First-principles data

Q: What does vdW-DF2 give for NH on clean Co(0001) (coverage 1.19 × 10¹⁴ cm⁻², molecular state)?
A: The shortest bond from adsorbate N to surface Co is 1.91 Å.